Within DFT (r2SCAN), ScNbO4 (C2/m) is found to have a lattice thermal conductivity in its best direction at 300 K by the Boltzmann equation in r2SCAN of 13.67 W/(m K).

ZnGa2GeN4 (Pmn2_1) (temperature: 300, grain: 20, mass of: Ga, mass: 28.1) was studied in Boltzmann equation in r²SCAN, with Ga's mass set to 28.1, where its mean lattice thermal conductivity in grains of 20 nm at 300 K by the Boltzmann equation in r2SCAN, with one element's mass changed equals 7.14 W/(m K).